Simulation summary

When a Si dangling bond back-bonded to three C atoms near the interface of SiO2 on the polar faces of 4H-SiC (model 3) (0.6 Å into the 4H-SiC from interface 1, the Si face, (0001), of 4H-SiC against SiO2, total charge 0, reaction: Si• + HF → Si-F + H) is calculated with RPBE (remark: one path at one site in one model; the released atom ends up bonded, not free; not checked against measurements), the forward reaction barrier is 1.11 eV, the reverse barrier is 3.32 eV and the reaction energy is -2.22 eV.